Simulation summary

* gaseous AsHPh⁻, singlet, anion of: hydrido(phenyl)arsenic: ωB97X-D3(BJ) net atomic charge of arsenic in the Hirshfeld scheme -0.45 e, charge from Hirshfeld population analysis on the lone H bound to the central As -0.08 e, Hirshfeld charge on the phenyl ligand -0.47 e